the reaction Ru(C6H6)(chd)* → Ru(chd)* + C6H6* on Ru(10-15) precovered with 5.9 NH per nm² (1.69 nm² cell, chd: 1,3-cyclohexadiene) was studied in RPBE//rev-vdW-DF2 (remark: the layer rearranges into a higher form than its reference, and a lower one may exist; the search may have missed a lower arrangement of the layer), where its ETS relative to the gas-phase reactant equals 1.27 eV.

Within rev-vdW-DF2, the reaction MoCp(CO)2(NO)* → MoCp(CO)2* + NO* on Mo(321) precovered with 10.8 NH per nm² (surface cell area 1.67 nm²) (remark: this method missed its lab check on clean surfaces' barriers; the barrier may be far too high, as the path may not begin at the reactant's lowest pose; only an estimate, as no saddle converged) is found to have an ETS relative to the gas-phase reactant of -0.87 eV.

Within RPBE//rev-vdW-DF2, the surface reaction Ir(CH2CHCH2)3(ads) → Ir(CH2CHCH2)2(ads) + CH2CHCH2(ads) on NH-covered Ir(211) (7.7 NH per nm²) (surface cell area 1.82 nm²) is found to have an ETS relative to the gas-phase reactant of 2.40 eV and a transition-state destabilization relative to the clean surface, both energies referenced to the gas (positive = less stable) of 5.10 eV.

Si3H8* dissociation to SiH3SiH2SiH2* + H* on the (10-12) face of Si-terminated NbSi2 carrying 7.8 CH3 per nm² (surface cell area 1.53 nm²) was studied in rev-vdW-DF2 (remark: this method missed its lab check on clean surfaces' barriers; the surface itself rearranges; may include a further rebuilding of the surface; getting through the layer probably has a higher barrier; the top lies below the separated reactants or products), where its ETS relative to the gas-phase reactant equals -0.43 eV.

Within r²SCAN+rVV10//rev-vdW-DF2, Al(CH3)2Cl* dissociation to Al(CH3)Cl* and CH3* on Al–Co-terminated CoAl(110) with an adlayer of 14.3 Al atoms nm⁻² (surface cell area 0.91 nm²) (remark: the same calculation in rev-vdW-DF2 missed its lab check on clean surfaces' barriers; the slab's lower magnetic state isn't used) is found to have an ETS relative to the gas-phase reactant of -1.64 eV.

the surface reaction RhCl(CO)2(ads) → RhCl(CO)(ads) + CO(ads) on C2H5-covered Rh(111) (5.0 C2H5 per nm²) (surface cell area 1.01 nm²) was studied in RPBE//rev-vdW-DF2 (remark: the saddle has no imaginary mode on a rigid slab), where its ETS relative to the gas-phase reactant equals 0.13 eV and its transition-state destabilization relative to the clean surface, both energies referenced to the gas (positive = less stable) equals 1.79 eV.

Within r²SCAN+rVV10//rev-vdW-DF2, the reaction Ti(CH3)2Cp2* → Ti(CH3)Cp2* + CH3* on Si-terminated C54-TiSi2(111) precovered with 13.2 H per nm² (surface cell area 1.82 nm²) (remark: the same calculation in rev-vdW-DF2 missed its lab check on clean surfaces' barriers; the layer has a lower arrangement that the search missed; the surface itself rearranges; counts from the reactant's rearranged layer; the top may be too high, as its layer is in a higher form than the reactant's; the search may have missed a lower arrangement of the layer; may include a further rebuilding of the surface; any barrier to entering the layer is left out; only an estimate, as no saddle converged) is found to have an ETS relative to the gas-phase reactant of 0.30 eV.

Within optB88-vdW//rev-vdW-DF2, SiI3CH3(ads) → CH3(ads) + SiI3(ads) on ScSi(010) (Sc/Si termination, cell axes c < a < b) (remark: the same calculation in rev-vdW-DF2 missed its lab check; it probably has a faster way to split; only an estimate, as no saddle converged; a reactant or product has no intact minimum) is found to have an ETS relative to the gas-phase reactant of -1.23 eV.

AlCl3* → AlCl2* + Cl* on F-precovered Al/Rh-terminated RhAl(110) (11.9 F/nm²) (surface cell area 1.01 nm²) was studied in rev-vdW-DF2 (remark: this method missed its lab check on clean surfaces' barriers; the surface itself rearranges; counts from the reactant's rearranged layer; may include a further rebuilding of the surface; any barrier to entering the layer is left out), where its ETS relative to the gas-phase reactant equals -1.62 eV.

the reaction Ni(tmeda)Cl2* → Ni(tmeda)Cl* + Cl* on Al/Ni-terminated NiAl(110) precovered with 5.5 C2H5 per nm² (1.64 nm² cell, tmeda: tetramethylethylenediamine) was studied in r²SCAN+rVV10//rev-vdW-DF2 (remark: the same calculation in rev-vdW-DF2 missed its lab check on clean surfaces' barriers; the layer has a lower arrangement that the search missed; the saddle has no imaginary mode on a rigid slab; the layer rearranges into a higher form than its reference, and a lower one may exist; the search may have missed a lower arrangement of the layer; any barrier to entering the layer is left out; may be bound too weakly, as this method favours another spin), where its ETS relative to the gas-phase reactant equals -0.20 eV.

MoO2Br2(ads) → MoO2Br(ads) + Br(ads) on Mo3Si(110) (Si termination, Mo precoverage 17.7 nm⁻²) (surface cell area 1.35 nm²) was studied in optB88-vdW//rev-vdW-DF2 (remark: the same calculation in rev-vdW-DF2 missed its lab check on clean surfaces' barriers), where its ETS relative to the gas-phase reactant equals -7.44 eV.

the reaction Ti(N(CH3)2)3(Cp)* → Ti(N(CH3)2)3* + (Cp)* on N/Ti-terminated TiN(100) was studied in RPBE//rev-vdW-DF2 (remark: the saddle is mainly another motion than the bond's breaking), where its ETS relative to the gas-phase reactant equals 2.25 eV.

Within RPBE//rev-vdW-DF2, AlH(CH3)2* dissociation to AlH(CH3)* + CH3* on Sc-precovered Al3Sc(111) (Al/Sc termination, 10.3 Sc adatoms nm⁻²) (surface cell area 1.16 nm²) (remark: the program warned about an electronic state; further bonds break past the saddle) is found to have an ETS relative to the gas-phase reactant of -1.58 eV.

the reaction Cu(P(CH3)3)(Cp)* → Cu(P(CH3)3)* + (Cp)* on Al-terminated θ-CuAl2(001) precovered with 2.7 CH3CH(CH2)CH3 per nm² (1.83 nm² cell) was studied in optB88-vdW//rev-vdW-DF2 (remark: the same calculation in rev-vdW-DF2 missed its lab check on clean surfaces' barriers; the saddle has no imaginary mode on a rigid slab; the surface itself rearranges; the layer rearranges into a higher form than its reference, and a lower one may exist; the search may have missed a lower arrangement of the layer), where its ETS relative to the gas-phase reactant equals -1.97 eV and its transition-state destabilization relative to the clean surface, both energies referenced to the gas (positive = less stable) equals -0.06 eV.

Within RPBE//rev-vdW-DF2, the reaction Si2Cl6* → 2 SiCl3* on Si-terminated IrSi(011) (axes b < a < c) precovered with 5.1 F per nm² (surface cell area 1.57 nm²) (remark: only an estimate, as no saddle converged) is found to have an ETS relative to the gas-phase reactant of 3.67 eV.

the decomposition of SiH3Cl* to SiH2Cl* + H* on the Ni/Si termination of NiSi(111) in the presence of preadsorbed nickel (7.8 atoms/nm²) (surface cell area 1.16 nm²) was studied in RPBE//rev-vdW-DF2 (remark: the saddle is mainly another motion than the bond's breaking), where its ETS relative to the gas-phase reactant equals -0.54 eV.

Al(CH3)2F* → Al(CH3)2* + F* on Pt(111) was studied in optB88-vdW//rev-vdW-DF2 (remark: the same calculation in rev-vdW-DF2 missed its lab check; the barrier may be far too high, as the path may not begin at the reactant's lowest pose; a reactant or product has no intact minimum), where its ETS relative to the gas-phase reactant equals -0.67 eV.

Within r²SCAN+rVV10//rev-vdW-DF2, SiHCl3* dissociation to SiHCl2* + Cl* on the (111) face of Si-terminated NiSi2 carrying 7.8 CO per nm² (surface cell area 1.15 nm²) (remark: the same calculation in rev-vdW-DF2 missed its lab check on clean surfaces' barriers; the layer has a lower arrangement that the search missed; the surface itself rearranges; counts from the reactant's rearranged layer; the top may be too high, as its layer is in a higher form than the reactant's; the layer is metastable; the barrier may be too low, as DFT didn't follow the whole path) is found to have an ETS relative to the gas-phase reactant of 1.60 eV.

Within optB88-vdW//rev-vdW-DF2, the reaction H2* → 2 H* on Si-terminated PtSi(011) (axes b < a < c) precovered with 12.7 Pt per nm² (surface cell area 1.58 nm²) (remark: the same calculation in rev-vdW-DF2 missed its lab check on clean surfaces' barriers; the layer has a lower arrangement that the search missed; the surface itself rearranges; counts from the reactant's rearranged layer; the layer is metastable) is found to have an ETS relative to the gas-phase reactant of 0.01 eV.

the reaction SiH3N(CH3)2* → SiH2N(CH3)2* + H* on Si-terminated CoSi2(111) precovered with 1.3 iPr-amd per nm² (1.49 nm² cell, iPr-amd: N,N'-diisopropylacetamidinate) was studied in optB88-vdW//rev-vdW-DF2 (remark: the same calculation in rev-vdW-DF2 missed its lab check on clean surfaces' barriers; any barrier to entering the layer is left out), where its ETS relative to the gas-phase reactant equals 0.25 eV.

WO2Cl2* → WOCl2* + O* on Si-terminated tetragonal WSi2(112) with 14.5 preadsorbed Si atoms/nm² (surface cell area 1.24 nm²) was studied in rev-vdW-DF2 (remark: this method missed its lab check on clean surfaces' barriers; the saddle has no imaginary mode on a rigid slab; the search may have missed a lower arrangement of the layer; the saddle is mainly another motion than the bond's breaking), where its ETS relative to the gas-phase reactant equals -1.46 eV and its transition-state destabilization relative to the clean surface, both energies referenced to the gas (positive = less stable) equals 0.39 eV.

the reaction Rh(CH2CHCH2)(CO)2* → Rh(CO)2* + CH2CHCH2* on Si-terminated MnP-type RhSi(011) (axes b < a < c) precovered with 12.6 H per nm² (1.58 nm² cell) was studied in r²SCAN+rVV10//rev-vdW-DF2 (remark: the same calculation in rev-vdW-DF2 missed its lab check on clean surfaces' barriers; the surface itself rearranges; the layer rearranges into a higher form than its reference, and a lower one may exist; only an estimate, as no saddle converged), where its ETS relative to the gas-phase reactant equals -1.24 eV and its transition-state destabilization relative to the clean surface, both energies referenced to the gas (positive = less stable) equals 1.75 eV.

the reaction Ti(N(CH3)2)2Cl2* → Ti(CH3NCH2)(N(CH3)2)Cl2* + H* on Al-terminated Al3Ti(110) precovered with 7.1 CH3 per nm² (surface cell area 1.4 nm²) was studied in RPBE//rev-vdW-DF2 (remark: the layer has a lower arrangement that the search missed; the program warned about an electronic state; the search may have missed a lower arrangement of the layer; the layer is metastable), where its ETS relative to the gas-phase reactant equals 3.29 eV.

Within rev-vdW-DF2, the reaction Si3H8* → SiH3SiH2* + SiH3* on Co/Si-terminated CoSi(100) precovered with 3.4 CH2CHCH2 per nm² (1.17 nm² cell) (remark: this method missed its lab check on clean surfaces' barriers; the barrier may be far too high, as the path may not begin at the reactant's lowest pose; the layer rearranges into a higher form than its reference, and a lower one may exist; a lower path, on which other bonds change too, may exist) is found to have an ETS relative to the gas-phase reactant of 0.67 eV and a transition-state destabilization relative to the clean surface, both energies referenced to the gas (positive = less stable) of 3.74 eV.